* ReThRbN4 (space group No. 11): r²SCAN mean atomic volume 20.4 Å³/atom
* AuNi3Y2Ge4 (space group No. 115): r²SCAN nearest-neighbour Ni–Ge distance 2.30 angstrom, nearest-neighbour Au–Ge distance 2.52 angstrom, nearest-neighbour Y–Ge distance 3.10 angstrom
* Ga7Mg12Ca2 (space group No. 147): r²SCAN elastic shear modulus 26.6 GPa, Young's modulus (Y) 66.8 GPa, Poisson coefficient 0.25, mass per unit volume 3.22 g/cm^3, bulk modulus B 42.0 GPa, Ranganathan–Ostoja-Starzewski anisotropy index 2.6
* TcMg2CaN4 (space group No. 31): r²SCAN average spin moment per Tc atom including induced moments 1 Bohr magnetons
* Al2Sr3O6 (space group No. 139): r²SCAN ΔE(VB1–VB2) 0.07 eV
* LaTe (space group No. 194): r²SCAN+rVV10 wavelength of the dip in R(λ) 550 nm, reflectance at the dip 19 %
* ZnNiNb (space group No. 194): r²SCAN density of states at the Fermi energy 0.32 per eV per atom
* K5TaO5 (space group C2/c): r²SCAN ΔE_f -2.13 eV/atom